Relaxed structures from a DFT study of As on Al's site at the As core of the 30° Shockley partial in AlAs (F-43m)

They can include metastable forms and reference structures, such as a clean host or a free molecule. Learned potentials proposed many of the starting structures, and made any amorphous part.

The defect in the dipole's cell (Al287As289), relaxed in r2SCAN:
576
Lattice="21.4726 -19.6914 0.9582 20.3661 19.6914 -0.876 0 0 16.0645" pbc="T T T"
As 12.509 9.385 -0.389
Al 14.841 10.21 -0.269
Al 28.775 10.249 -0.298
As 17.214 6.129 -0.221
As 24.19 6.137 -0.169
Al 19.536 6.947 -0.178
Al 26.494 6.966 -0.21
As 19.513 9.405 -0.191
As 26.469 9.413 -0.218
Al 21.833 10.226 -0.176
As 14.868 12.684 -0.245
Al 17.203 13.499 -0.161
Al 24.154 13.509 -0.155
Al 24.251 3.684 -0.106
As 21.836 12.683 -0.138
As 17.256 15.963 -0.076
As 24.173 15.962 -0.069
Al 19.592 16.801 -0.039
Al 12.983 -2.913 0.224
Al 26.893 -2.881 0.239
As 29.339 -6.973 0.382
As 31.691 -3.626 0.398
Al 10.749 -6.295 0.487
Al 31.667 -6.122 0.479
As 10.765 -3.895 0.531
As 8.405 -7.01 0.619
Al 6.115 -2.879 0.767
Al 34.044 -2.831 0.812
As 6.11 -0.425 1.021
Al 3.883 0.433 1.018
As 41.203 -0.424 1.06
Al 38.924 0.418 1.107
As 34.179 -0.369 1.168
As 4.219 2.882 1.22
Al 6.602 3.64 1.302
As 6.654 6.115 1.378
Al 34.542 3.772 1.481
As 34.588 6.212 1.525
Al 9.008 6.883 1.52
As 11.42 2.778 1.631
Al 11.344 10.233 1.596
As 32.234 3.032 1.651
As 13.7 6.111 1.686
Al 29.947 7.03 1.682
As 29.943 9.462 1.694
Al 13.743 3.642 1.753
As 20.71 6.132 1.838
As 27.661 6.153 1.79
Al 16.028 6.935 1.772
Al 23.022 6.952 1.839
As 16.018 9.401 1.751
As 22.994 9.406 1.829
Al 18.345 10.219 1.814
Al 25.307 10.228 1.799
As 18.359 12.682 1.848
As 25.299 12.675 1.836
Al 11.717 0.342 1.947
As 18.465 2.858 1.87
As 25.418 2.859 1.909
Al 20.775 3.675 1.897
Al 27.707 3.701 1.863
Al 20.684 13.506 1.877
As 9.511 -0.676 2.015
As 16.314 -0.422 1.992
As 23.255 -0.426 2.049
As 30.078 -0.437 1.975
Al 18.61 0.403 2.001
Al 25.546 0.405 2.042
As 20.721 15.965 1.961
Al 23.043 16.804 1.955
As 18.74 -16.815 2.198
Al 21.064 -15.981 2.168
As 21.138 -13.523 2.243
Al 21.142 -6.15 2.243
As 14.153 -3.705 2.243
As 21.085 -3.694 2.17
Al 16.443 -2.874 2.168
Al 23.395 -2.881 2.182
Al 16.534 -12.675 2.308
Al 23.467 -12.707 2.255
As 16.535 -10.226 2.333
As 23.49 -10.246 2.277
Al 18.851 -9.415 2.282
Al 25.821 -9.444 2.325
As 18.828 -6.961 2.261
As 25.811 -6.98 2.292
Al 14.191 -6.158 2.324
As 28.094 -3.705 2.278
Al 30.409 -2.853 2.326
Al 32.204 0.679 2.303
As 30.498 -10.314 2.45
Al 28.138 -6.17 2.364
Al 11.91 -9.464 2.466
As 11.909 -7.04 2.488
As 32.839 -6.969 2.512
Al 9.58 -3.064 2.515
Al 7.245 -6.198 2.649
Al 35.18 -6.176 2.712
As 7.244 -3.762 2.73
As 35.236 -3.705 2.795
Al 37.592 -2.892 2.901
As 2.743 -0.424 2.994
Al 7.468 0.334 2.992
Al 0.486 0.424 3.026
As 37.795 -0.433 3.103
Al 35.508 0.386 3.171
As 7.806 2.789 3.306
As 35.661 2.861 3.435
Al 10.184 3.557 3.59
As 10.179 6.053 3.563
Al 33.434 7.03 3.554
As 12.513 9.4 3.627
Al 31.139 3.846 3.695
As 31.108 6.272 3.68
Al 12.505 6.917 3.672
Al 14.846 10.217 3.748
Al 28.779 10.26 3.72
As 14.959 2.85 3.793
As 28.894 2.868 3.849
As 17.217 6.134 3.795
As 24.193 6.138 3.848
Al 19.538 6.95 3.838
Al 26.497 6.972 3.801
As 19.516 9.409 3.825
As 26.473 9.42 3.797
Al 21.837 10.23 3.84
As 14.871 12.688 3.771
As 21.95 2.857 3.919
Al 17.274 3.674 3.857
Al 24.251 3.683 3.907
As 21.842 12.688 3.876
Al 17.206 13.501 3.86
Al 24.161 13.516 3.857
As 17.26 15.965 3.949
As 24.193 15.97 3.933
As 12.873 -0.444 4.006
As 19.779 -0.416 4.032
Al 15.146 0.394 3.987
Al 22.081 0.403 4.038
Al 29 0.396 4.018
Al 19.596 16.802 3.987
As 26.709 -0.425 4.069
As 22.202 -16.808 4.167
Al 17.601 -15.982 4.223
Al 24.544 -15.983 4.187
As 17.603 -3.686 4.191
As 24.581 -3.701 4.209
Al 12.977 -2.892 4.247
Al 19.907 -2.87 4.164
As 17.672 -13.523 4.297
As 24.623 -13.521 4.263
Al 19.991 -12.701 4.261
Al 26.97 -12.733 4.332
As 26.998 -10.26 4.342
As 20.006 -10.242 4.285
Al 22.328 -9.428 4.283
As 15.351 -6.956 4.335
As 22.313 -6.969 4.258
Al 24.635 -6.161 4.285
Al 17.66 -6.14 4.266
Al 26.896 -2.878 4.252
Al 29.335 -9.456 4.436
Al 15.376 -9.405 4.35
As 29.346 -6.969 4.39
As 31.704 -3.602 4.388
As 13.067 -10.226 4.47
Al 10.738 -6.216 4.495
Al 31.671 -6.103 4.484
As 10.728 -3.795 4.52
As 8.411 -6.996 4.634
Al 6.144 -2.876 4.773
Al 34.082 -2.869 4.805
Al 32.287 0.678 4.905
As 6.199 -0.42 4.952
Al 3.943 0.423 4.984
As 41.209 -0.425 5.116
Al 38.932 0.416 5.146
As 34.419 -0.45 5.21
As 4.237 2.877 5.223
Al 6.62 3.635 5.302
As 6.66 6.115 5.383
Al 34.576 3.782 5.462
As 34.602 6.22 5.532
Al 9.005 6.909 5.541
As 11.433 2.801 5.646
Al 11.345 10.243 5.611
As 32.292 3.008 5.668
As 13.707 6.126 5.703
Al 29.95 7.045 5.701
As 29.943 9.48 5.721
As 9.449 -0.564 5.8
Al 13.746 3.657 5.768
Al 27.714 3.706 5.834
As 27.666 6.161 5.802
Al 16.034 6.945 5.789
As 16.024 9.41 5.768
As 23 9.414 5.845
Al 18.352 10.226 5.831
Al 25.313 10.24 5.813
As 25.31 12.689 5.85
As 18.465 2.863 5.886
As 25.425 2.863 5.92
Al 20.775 3.68 5.913
As 20.713 6.137 5.854
Al 23.026 6.959 5.853
As 18.371 12.688 5.866
Al 20.698 13.513 5.894
As 16.307 -0.413 6.029
As 30.305 -0.36 6.026
Al 11.635 0.346 5.985
Al 18.605 0.408 6.023
As 20.749 15.973 5.978
Al 23.079 16.812 5.969
As 23.263 -0.422 6.06
Al 25.555 0.409 6.053
As 18.743 -16.814 6.212
Al 21.067 -15.981 6.186
As 21.086 -3.691 6.183
Al 16.427 -2.866 6.19
Al 23.398 -2.878 6.195
As 21.143 -13.521 6.261
Al 16.545 -12.668 6.317
Al 23.472 -12.703 6.273
As 16.54 -10.22 6.347
As 23.497 -10.241 6.294
Al 18.855 -9.411 6.297
Al 25.828 -9.434 6.337
As 18.83 -6.957 6.274
As 25.825 -6.967 6.306
Al 14.18 -6.139 6.346
Al 21.144 -6.147 6.257
As 14.132 -3.691 6.273
As 28.129 -3.679 6.283
Al 30.448 -2.81 6.321
Al 28.155 -6.152 6.373
As 30.497 -10.295 6.468
Al 11.894 -9.405 6.488
As 11.876 -6.964 6.518
As 32.838 -6.96 6.523
Al 9.548 -2.856 6.492
Al 7.255 -6.173 6.661
Al 35.183 -6.186 6.734
As 7.266 -3.74 6.739
As 35.239 -3.719 6.82
Al 37.592 -2.894 6.925
Al 7.549 0.37 6.929
As 2.841 -0.417 7.008
Al 0.558 0.419 7.049
As 37.802 -0.434 7.155
Al 35.547 0.451 7.187
As 7.806 2.824 7.322
As 35.685 2.9 7.443
Al 10.182 3.585 7.583
As 10.181 6.076 7.58
Al 33.438 7.038 7.551
As 12.516 9.41 7.643
Al 31.116 3.804 7.654
As 31.123 6.237 7.686
Al 12.509 6.927 7.687
Al 28.782 10.284 7.74
As 14.961 2.859 7.808
As 17.22 6.139 7.812
Al 26.5 6.982 7.811
As 19.522 9.415 7.842
As 26.479 9.433 7.813
Al 14.851 10.219 7.767
As 14.877 12.689 7.793
As 21.958 2.863 7.931
As 28.868 2.899 7.859
Al 17.278 3.679 7.874
Al 24.256 3.692 7.915
As 24.197 6.147 7.863
Al 19.541 6.956 7.854
Al 21.843 10.238 7.856
As 21.855 12.697 7.894
Al 17.213 13.502 7.876
Al 24.176 13.527 7.875
As 12.822 -0.426 8.027
As 19.806 -0.416 8.033
Al 15.114 0.405 8.016
Al 22.098 0.407 8.047
Al 29.046 0.455 7.971
As 17.272 15.966 7.966
As 24.221 15.983 7.957
Al 19.613 16.802 8.001
As 26.765 -0.417 8.069
As 22.219 -16.81 8.181
Al 17.632 -15.969 8.24
Al 24.562 -15.991 8.195
As 17.604 -3.688 8.201
As 24.596 -3.691 8.221
Al 19.909 -2.87 8.176
As 17.682 -13.513 8.311
As 24.63 -13.526 8.278
Al 20.001 -12.694 8.277
Al 26.973 -12.729 8.338
As 20.014 -10.236 8.3
Al 22.335 -9.422 8.298
As 15.35 -6.957 8.346
As 22.321 -6.962 8.271
Al 24.643 -6.154 8.298
Al 17.66 -6.14 8.278
Al 12.948 -2.867 8.276
Al 26.916 -2.876 8.255
As 26.998 -10.256 8.355
Al 15.376 -9.404 8.362
As 29.343 -6.965 8.408
As 31.688 -3.616 8.403
As 13.06 -10.211 8.475
Al 29.334 -9.451 8.455
Al 10.703 -6.098 8.528
Al 31.67 -6.117 8.502
As 10.65 -3.644 8.552
As 8.409 -6.968 8.656
Al 6.182 -2.873 8.787
Al 34.051 -2.906 8.812
As 6.361 -0.417 8.948
Al 4.064 0.413 9.007
As 34.318 -0.432 9.143
As 41.243 -0.426 9.128
Al 38.963 0.42 9.168
As 4.252 2.877 9.239
Al 6.613 3.673 9.306
As 6.659 6.142 9.398
Al 34.606 3.792 9.471
As 34.598 6.223 9.536
Al 32.256 0.673 9.564
As 11.422 2.81 9.645
Al 9.008 6.913 9.562
Al 11.348 10.241 9.631
As 32.279 3.049 9.681
As 13.707 6.126 9.72
Al 29.957 7.034 9.705
As 29.947 9.474 9.729
Al 13.746 3.657 9.78
As 27.666 6.171 9.817
Al 16.035 6.946 9.806
As 16.025 9.411 9.787
Al 18.354 10.227 9.847
Al 25.318 10.251 9.83
As 18.475 2.866 9.898
As 25.419 2.865 9.932
Al 20.782 3.687 9.924
Al 27.698 3.721 9.858
As 20.717 6.143 9.869
Al 23.028 6.966 9.868
As 23.005 9.421 9.861
As 18.373 12.69 9.884
As 25.321 12.702 9.872
Al 20.701 13.514 9.91
As 16.358 -0.417 10.006
Al 11.64 0.369 10.025
Al 18.64 0.41 10.018
As 20.755 15.974 9.996
Al 23.086 16.815 9.985
As 23.28 -0.419 10.068
As 30.193 -0.409 10.079
Al 25.576 0.412 10.055
As 18.758 -16.811 10.232
Al 21.085 -15.983 10.202
As 21.093 -3.688 10.194
Al 16.43 -2.868 10.199
Al 23.406 -2.875 10.207
As 21.148 -13.522 10.277
Al 16.549 -12.669 10.33
Al 23.477 -12.706 10.288
As 23.498 -10.242 10.309
Al 18.857 -9.411 10.309
As 18.833 -6.958 10.285
As 25.823 -6.969 10.322
Al 21.148 -6.145 10.27
As 14.13 -3.695 10.278
As 28.119 -3.685 10.306
As 16.541 -10.222 10.357
Al 25.829 -9.437 10.353
Al 28.151 -6.161 10.394
Al 14.18 -6.141 10.357
Al 30.451 -2.878 10.363
As 30.499 -10.291 10.488
Al 11.889 -9.384 10.49
As 32.839 -6.961 10.543
As 11.863 -6.933 10.519
Al 7.267 -6.152 10.688
Al 35.182 -6.18 10.75
Al 9.588 -2.832 10.674
As 7.29 -3.711 10.777
As 35.229 -3.703 10.834
Al 37.589 -2.897 10.934
As 2.879 -0.412 11.007
Al 7.512 0.408 11.005
As 37.755 -0.428 11.141
Al 0.582 0.416 11.058
As 9.713 -0.473 11.178
Al 35.497 0.467 11.189
As 7.768 2.859 11.333
As 35.674 2.907 11.464
Al 10.156 3.558 11.583
As 10.18 6.057 11.602
Al 33.442 7.026 11.563
Al 31.086 3.811 11.712
As 31.122 6.237 11.701
Al 12.506 6.915 11.705
As 12.514 9.401 11.662
As 14.985 2.861 11.814
As 17.224 6.144 11.828
Al 26.496 6.984 11.829
As 26.479 9.433 11.829
Al 14.846 10.22 11.783
Al 28.785 10.277 11.752
As 14.87 12.694 11.811
As 13.044 -0.436 11.935
As 21.953 2.861 11.945
As 28.846 2.9 11.88
Al 17.296 3.688 11.887
Al 24.249 3.692 11.931
As 24.195 6.146 11.876
Al 19.545 6.957 11.871
As 19.522 9.415 11.858
Al 21.842 10.236 11.873
As 21.85 12.693 11.911
Al 17.207 13.504 11.89
Al 24.17 13.522 11.894
As 19.802 -0.415 12.049
Al 15.273 0.421 12.024
As 17.26 15.97 11.98
As 24.207 15.978 11.979
Al 19.601 16.803 12.011
As 26.733 -0.426 12.094
Al 22.095 0.406 12.054
Al 28.995 0.463 12.058
As 22.225 -16.812 12.201
Al 24.567 -15.995 12.213
As 17.612 -3.692 12.208
As 24.59 -3.696 12.238
Al 19.915 -2.87 12.187
Al 17.634 -15.97 12.255
As 17.676 -13.514 12.327
As 24.631 -13.529 12.294
Al 19.999 -12.696 12.291
As 20.01 -10.238 12.315
Al 22.333 -9.425 12.313
As 22.317 -6.965 12.287
Al 24.64 -6.159 12.317
Al 17.664 -6.145 12.29
Al 12.988 -2.875 12.303
Al 26.909 -2.884 12.283
Al 26.971 -12.726 12.359
As 26.996 -10.255 12.375
Al 15.379 -9.412 12.373
As 15.355 -6.965 12.352
As 29.339 -6.969 12.429
As 31.686 -3.628 12.441
As 13.065 -10.228 12.463
Al 29.333 -9.455 12.476
Al 31.669 -6.131 12.526
Al 10.731 -6.138 12.58
As 8.419 -6.973 12.675
As 10.7 -3.694 12.669
Al 6.162 -2.874 12.811
Al 34.046 -2.898 12.841
As 6.314 -0.417 13.001
Al 4.03 0.413 13.05
As 41.206 -0.421 13.115
As 34.288 -0.419 13.165
Al 38.915 0.421 13.174
As 4.239 2.876 13.265
Al 6.598 3.673 13.339
As 6.655 6.14 13.421
Al 34.595 3.788 13.509
As 34.591 6.22 13.557
Al 9.007 6.899 13.582
Al 11.346 10.235 13.649
Al 32.24 0.674 13.702
As 11.425 2.744 13.651
As 32.266 3.052 13.715
As 13.692 6.086 13.734
Al 29.948 7.027 13.727
As 29.946 9.461 13.739
As 11.468 0.195 13.824
Al 13.768 3.607 13.797
As 27.657 6.167 13.832
Al 16.022 6.927 13.821
As 16.016 9.396 13.8
Al 25.309 10.232 13.848
As 18.476 2.863 13.917
As 25.404 2.862 13.947
Al 20.783 3.682 13.945
Al 27.68 3.721 13.893
As 20.715 6.137 13.886
Al 23.026 6.957 13.886
As 22.997 9.409 13.878
Al 18.345 10.217 13.862
As 18.363 12.681 13.896
As 25.301 12.679 13.889
Al 20.69 13.507 13.924
As 20.735 15.967 14.007
Al 23.061 16.808 14.002
As 16.382 -0.425 14.057
As 23.248 -0.426 14.083
As 30.165 -0.421 14.104
Al 18.658 0.41 14.056
Al 25.533 0.409 14.075
Al 21.075 -15.985 14.217
As 21.086 -3.693 14.21
Al 16.458 -2.88 14.216
Al 23.396 -2.881 14.225
As 18.744 -16.813 14.252
As 21.142 -13.524 14.292
Al 23.472 -12.708 14.302
As 23.493 -10.245 14.325
Al 18.853 -9.414 14.326
As 18.829 -6.961 14.301
As 25.818 -6.974 14.342
Al 21.143 -6.149 14.287
As 14.169 -3.716 14.293
As 28.11 -3.69 14.33
Al 16.544 -12.672 14.351
As 16.536 -10.226 14.374
Al 25.825 -9.441 14.374
Al 14.2 -6.165 14.374
Al 28.146 -6.165 14.416
Al 30.442 -2.885 14.402
As 30.498 -10.303 14.506
Al 11.908 -9.457 14.497
As 11.911 -7.03 14.516
As 32.837 -6.968 14.565
Al 7.246 -6.189 14.702
Al 35.175 -6.169 14.769
As 7.232 -3.755 14.8
Al 9.528 -2.925 14.766
As 35.214 -3.69 14.865
Al 37.575 -2.89 14.951
As 2.812 -0.417 15.014
Al 0.534 0.419 15.055
Al 7.327 0.362 15.136
As 37.717 -0.421 15.158
Al 35.439 0.456 15.279
As 7.749 2.812 15.352
As 35.655 2.904 15.5
As 9.496 -0.583 15.586
Al 10.153 3.486 15.63
As 10.177 6.005 15.602
Al 33.436 7.01 15.598
As 31.109 6.239 15.717
Al 12.496 6.896 15.718
As 14.964 2.84 15.846
Al 31.077 3.811 15.759
As 28.834 2.891 15.892
Al 17.281 3.67 15.905
As 12.87 -0.448 15.981
Al 15.159 0.386 16.006
As 21.953 2.857 15.967
As 19.804 -0.42 16.086
As 26.685 -0.428 16.095
Al 22.095 0.403 16.087
Al 28.947 0.448 16.067
As 22.211 -16.812 16.216
Al 24.552 -15.987 16.232
As 17.617 -3.695 16.236
Al 19.918 -2.875 16.21
Al 17.612 -15.973 16.276
As 17.669 -13.516 16.347
As 24.625 -13.525 16.31
Al 19.991 -12.698 16.308
As 20.004 -10.24 16.332
Al 22.327 -9.428 16.33
As 22.31 -6.968 16.304
Al 24.632 -6.162 16.334
Al 17.667 -6.148 16.312
As 24.578 -3.701 16.255
Al 26.968 -12.734 16.384
As 26.995 -10.262 16.394
Al 15.378 -9.419 16.396
As 15.361 -6.971 16.378
As 13.068 -10.247 16.495
Al 29.332 -9.458 16.491
